Simulation summary

## GaNaGeS4 [I-4], Al dopant on a Ge site, 1 in 4
r2SCAN+rVV10 results
net spin moment of the cell: 0.926 μB
largest spin moment on one atom: 0.092 μB